First-principles data

Experiment gives MnB2 (P6/mmm) a thermal conductivity of 10.2 W/(m K). Calculations on AlB2-type MnB2 [P6/mmm] (at 300 K) with r2SCAN (remark: metallic, and in good metals electrons carry most of the heat; the lattice part leaves out scattering by electrons, so may be too high) yield a PBEsol Wiedemann-Franz electronic thermal conductivity κel at 300 K of 27 W/m·K, a lattice thermal conductivity κL of 80 W/m·K, a monoisotopic lattice thermal conductivity of 92 W/m·K, a polycrystalline lattice thermal conductivity (100 nm grain size) of 31 W/m·K, a phononic thermal diffusivity of 24 mm²/s, a CV per unit volume of 3.37 MJ/(m³ K) and a heat-capacity-weighted anharmonic phonon linewidth as a percentage of frequency of 0.46.
Calculations on Zr₅Ge₃ [P6₃/mcm] (at 300 K) with r2SCAN (remark: metallic, and in good metals electrons carry most of the heat; the lattice part leaves out scattering by electrons, so may be too high) yield an electronic thermal conductivity κe at 300 K estimated using the Wiedemann-Franz law of 17 W/m·K, a lattice thermal conductivity κL of 12 W/m·K, a monoisotopic lattice thermal conductivity of 13 W/m·K, a polycrystalline lattice thermal conductivity (100 nm grain size) of 7.5 W/m·K, a phononic thermal diffusivity of 6.1 mm²/s, a CV per unit volume of 1.96 MJ/(m³ K) and a heat-capacity-weighted anharmonic phonon linewidth as a percentage of frequency of 0.30.
Measurements on Ag (fcc, Fm-3m) find a thermal conductivity of 430 W/(m K). With r2SCAN, we obtain for 2H-silver (at 300 K) (remark: metallic, and in good metals electrons carry most of the heat; the lattice part leaves out scattering by electrons, so may be too high) an electronic thermal conductivity κe at 300 K estimated using the Wiedemann-Franz law of 380 W/m·K, a lattice thermal conductivity κL of 3.3 W/m·K, a monoisotopic lattice thermal conductivity of 3.3 W/m·K, a polycrystalline lattice thermal conductivity (100 nm grain size) of 2.9 W/m·K, a phononic thermal diffusivity of 1.4 mm²/s, a CV per unit volume of 2.34 MJ/(m³ K) and a heat-capacity-weighted anharmonic phonon linewidth as a percentage of frequency of 3.6.
Calculations on PtAg3 [Pm-3m] (at 300 K) with r2SCAN (remark: metallic, and in good metals electrons carry most of the heat; the lattice part leaves out scattering by electrons, so may be too high) yield an electronic thermal conductivity κe at 300 K estimated using the Wiedemann-Franz law of 280 W/m·K, a lattice thermal conductivity κL of 3.5 W/m·K, a monoisotopic lattice thermal conductivity of 3.5 W/m·K, a polycrystalline lattice thermal conductivity (100 nm grain size) of 3.0 W/m·K, a phononic thermal diffusivity of 1.4 mm²/s, a CV per unit volume of 2.42 MJ/(m³ K) and a heat-capacity-weighted anharmonic phonon linewidth as a percentage of frequency of 2.7.
Calculations on Zr3O [R32] (at 300 K) with r2SCAN (remark: metallic, and in good metals electrons carry most of the heat; the lattice part leaves out scattering by electrons, so may be too high) yield an electronic thermal conductivity κe at 300 K estimated using the Wiedemann-Franz law of 7.2 W/m·K, a lattice thermal conductivity κL of 11 W/m·K, a monoisotopic lattice thermal conductivity of 12 W/m·K, a polycrystalline lattice thermal conductivity (100 nm grain size) of 6.9 W/m·K, a phononic thermal diffusivity of 5.4 mm²/s, a CV per unit volume of 2.05 MJ/(m³ K) and a heat-capacity-weighted anharmonic phonon linewidth as a percentage of frequency of 0.48.
Calculations on L12 NbRh₃ (at 300 K) with r2SCAN (remark: metallic, and in good metals electrons carry most of the heat; the lattice part leaves out scattering by electrons, so may be too high) yield an electronic thermal conductivity κe at 300 K estimated using the Wiedemann-Franz law of 86 W/m·K, a lattice thermal conductivity κL of 35 W/m·K, a monoisotopic lattice thermal conductivity of 35 W/m·K, a polycrystalline lattice thermal conductivity (100 nm grain size) of 23 W/m·K, a phononic thermal diffusivity of 13 mm²/s, a CV per unit volume of 2.71 MJ/(m³ K) and a heat-capacity-weighted anharmonic phonon linewidth as a percentage of frequency of 0.28.
When MnB (Pnma) is measured, the thermal conductivity is 7.7 W/(m K). Calculations on FeB-type MnB [Pnma] (at 300 K) with r2SCAN (remark: metallic, and in good metals electrons carry most of the heat; the lattice part leaves out scattering by electrons, so may be too high) yield a PBEsol Wiedemann-Franz electronic thermal conductivity κel at 300 K of 29 W/m·K, a lattice thermal conductivity κL of 77 W/m·K, a monoisotopic lattice thermal conductivity of 77 W/m·K, a polycrystalline lattice thermal conductivity (100 nm grain size) of 34 W/m·K, a phononic thermal diffusivity of 22 mm²/s, a CV per unit volume of 3.47 MJ/(m³ K) and a heat-capacity-weighted anharmonic phonon linewidth as a percentage of frequency of 0.45.
Calculations on Ni₂GeSi [P2₁/m] (at 300 K) with r2SCAN (remark: metallic, and in good metals electrons carry most of the heat; the lattice part leaves out scattering by electrons, so may be too high) yield an electronic thermal conductivity κe at 300 K estimated using the Wiedemann-Franz law of 70 W/m·K, an a-axis lattice thermal conductivity of 8.2 W/m·K, a b-axis lattice thermal conductivity of 7.1 W/m·K and a lattice thermal conductivity along [001] of 6.9 W/m·K.
With r2SCAN, we obtain for L1₁-ordered PtCu (at 300 K) (remark: metallic, and in good metals electrons carry most of the heat; the lattice part leaves out scattering by electrons, so may be too high) an electronic thermal conductivity κe at 300 K estimated using the Wiedemann-Franz law of 220 W/m·K, an a-axis lattice thermal conductivity of 6.6 W/m·K, a b-axis lattice thermal conductivity of 6.6 W/m·K and a lattice thermal conductivity along [001] of 4.6 W/m·K.
With r2SCAN, we obtain for Zr₂S [Pnnm] (at 300 K) (remark: metallic, and in good metals electrons carry most of the heat; the lattice part leaves out scattering by electrons, so may be too high) a PBEsol Wiedemann-Franz electronic thermal conductivity κel at 300 K of 6.1 W/m·K, an a-axis lattice thermal conductivity of 6.0 W/m·K, a b-axis lattice thermal conductivity of 4.4 W/m·K and a lattice thermal conductivity along [001] of 12 W/m·K.
Calculations on CuAl2-type iron digermanide (at 300 K) with r2SCAN (remark: metallic, and in good metals electrons carry most of the heat; the lattice part leaves out scattering by electrons, so may be too high) yield a PBEsol Wiedemann-Franz electronic thermal conductivity κel at 300 K of 16 W/m·K, a lattice thermal conductivity κL of 8.2 W/m·K, a monoisotopic lattice thermal conductivity of 8.6 W/m·K, a polycrystalline lattice thermal conductivity (100 nm grain size) of 5.6 W/m·K, a phononic thermal diffusivity of 3.0 mm²/s, a CV per unit volume of 2.72 MJ/(m³ K) and a heat-capacity-weighted anharmonic phonon linewidth as a percentage of frequency of 1.2.
With r2SCAN, we obtain for Hf₅Te₄ [I4/m] (at 300 K) (remark: metallic, and in good metals electrons carry most of the heat; the lattice part leaves out scattering by electrons, so may be too high) a PBEsol Wiedemann-Franz electronic thermal conductivity κel at 300 K of 12 W/m·K, an a-axis lattice thermal conductivity of 3.0 W/m·K, a b-axis lattice thermal conductivity of 3.0 W/m·K and a lattice thermal conductivity along [001] of 4.7 W/m·K.
With r2SCAN, we obtain for A15 Mo₃Ge (at 300 K) (remark: metallic, and in good metals electrons carry most of the heat; the lattice part leaves out scattering by electrons, so may be too high) an electronic thermal conductivity κe at 300 K estimated using the Wiedemann-Franz law of 48 W/m·K, a lattice thermal conductivity κL of 27 W/m·K, a monoisotopic lattice thermal conductivity of 37 W/m·K, a polycrystalline lattice thermal conductivity (100 nm grain size) of 17 W/m·K, a phononic thermal diffusivity of 10 mm²/s, a CV per unit volume of 2.55 MJ/(m³ K) and a heat-capacity-weighted anharmonic phonon linewidth as a percentage of frequency of 0.22.
Calculations on gamma-MoNi₃ (at 300 K) with r2SCAN (remark: metallic, and in good metals electrons carry most of the heat; the lattice part leaves out scattering by electrons, so may be too high) yield an electronic thermal conductivity κe at 300 K estimated using the Wiedemann-Franz law of 34 W/m·K, an a-axis lattice thermal conductivity of 18 W/m·K, a b-axis lattice thermal conductivity of 19 W/m·K and a lattice thermal conductivity along [001] of 16 W/m·K.
Measurements on RuAl (Pm-3m) find a thermal conductivity of 89 W/(m K) (B2, 298 K, static method in vacuum). Calculations on B2 ruthenium aluminide (at 300 K) with r2SCAN (remark: metallic, and in good metals electrons carry most of the heat; the lattice part leaves out scattering by electrons, so may be too high) yield an electronic thermal conductivity κe at 300 K estimated using the Wiedemann-Franz law of 110 W/m·K, a lattice thermal conductivity κL of 44 W/m·K, a monoisotopic lattice thermal conductivity of 48 W/m·K, a polycrystalline lattice thermal conductivity (100 nm grain size) of 18 W/m·K, a phononic thermal diffusivity of 16 mm²/s, a CV per unit volume of 2.77 MJ/(m³ K) and a heat-capacity-weighted anharmonic phonon linewidth as a percentage of frequency of 1.1.
Calculations on TiTaC₂ [P4/mmm] (at 300 K) with r2SCAN (remark: metallic, and in good metals electrons carry most of the heat; the lattice part leaves out scattering by electrons, so may be too high) yield an electronic thermal conductivity κe at 300 K estimated using the Wiedemann-Franz law of 49 W/m·K, a lattice thermal conductivity κL of 35 W/m·K, a monoisotopic lattice thermal conductivity of 36 W/m·K, a polycrystalline lattice thermal conductivity (100 nm grain size) of 16 W/m·K, a phononic thermal diffusivity of 13 mm²/s, a CV per unit volume of 2.78 MJ/(m³ K) and a heat-capacity-weighted anharmonic phonon linewidth as a percentage of frequency of 0.62.
With r2SCAN, we obtain for C40 titanium disilicide (at 300 K) (remark: metallic, and in good metals electrons carry most of the heat; the lattice part leaves out scattering by electrons, so may be too high) an electronic thermal conductivity κe at 300 K estimated using the Wiedemann-Franz law of 54 W/m·K, a phonon thermal conductivity in the a direction inside one 100 nm grain of 13 W/m·K, a lattice contribution to the thermal conductivity along b within one grain of size 100 nm of 13 W/m·K and a c-axis lattice thermal conductivity of a single 100 nm grain of 15 W/m·K.
Calculations on Pd3S [Cmcm] (at 300 K) with r2SCAN (remark: metallic, and in good metals electrons carry most of the heat; the lattice part leaves out scattering by electrons, so may be too high) yield an electronic thermal conductivity κe at 300 K estimated using the Wiedemann-Franz law of 24 W/m·K, a lattice thermal conductivity κL of 2.4 W/m·K, a monoisotopic lattice thermal conductivity of 2.5 W/m·K, a polycrystalline lattice thermal conductivity (100 nm grain size) of 1.9 W/m·K, a phononic thermal diffusivity of 1.0 mm²/s, a CV per unit volume of 2.45 MJ/(m³ K) and a heat-capacity-weighted anharmonic phonon linewidth as a percentage of frequency of 3.3.
With r2SCAN, we obtain for monoclinic Nb6C5 [C2/m] (at 300 K) (remark: metallic, and in good metals electrons carry most of the heat; the lattice part leaves out scattering by electrons, so may be too high) an electronic thermal conductivity κe at 300 K estimated using the Wiedemann-Franz law of 21 W/m·K, a lattice thermal conductivity κL of 56 W/m·K, a monoisotopic lattice thermal conductivity of 57 W/m·K, a polycrystalline lattice thermal conductivity (100 nm grain size) of 25 W/m·K, a phononic thermal diffusivity of 22 mm²/s, a CV per unit volume of 2.51 MJ/(m³ K) and a heat-capacity-weighted anharmonic phonon linewidth as a percentage of frequency of 0.13.
Calculations on Ti2GeSi [P21/m] (at 300 K) with r2SCAN (remark: metallic, and in good metals electrons carry most of the heat; the lattice part leaves out scattering by electrons, so may be too high) yield an electronic thermal conductivity κe at 300 K estimated using the Wiedemann-Franz law of 27 W/m·K, an a-axis lattice thermal conductivity of 16 W/m·K, a b-axis lattice thermal conductivity of 20 W/m·K and a lattice thermal conductivity along [001] of 16 W/m·K.
With r2SCAN, we obtain for alpha-divanadium carbide (at 300 K) (remark: metallic, and in good metals electrons carry most of the heat; the lattice part leaves out scattering by electrons, so may be too high) an electronic thermal conductivity κe at 300 K estimated using the Wiedemann-Franz law of 15 W/m·K, an a-axis lattice thermal conductivity of 52 W/m·K, a b-axis lattice thermal conductivity of 46 W/m·K and a lattice thermal conductivity along [001] of 58 W/m·K.